Compound	Symmetry	Theory	Remark	Mixing energy relative to WSe2 and WS2 in the P63/mmc structure [meV atom⁻¹]
WSeS (tungsten sulfoselenide)	C2/m, monoclinic	GFN1-xTB (tight binding)	doubtful: it includes the strain energy of another functional's geometry	-19.91
ordered WSe1.75S0.25	Cm, monoclinic	PET-OMat-S+D3(BJ) (machine-learned potential)	-	1.089